Simulation summary

At the DD-r2SCANH level, Rb2TaNbO6 (R3m, #160) (lattice fixed to that of K2TaNbO6) shows a calculated VBM–CBM gap of 3.70 eV.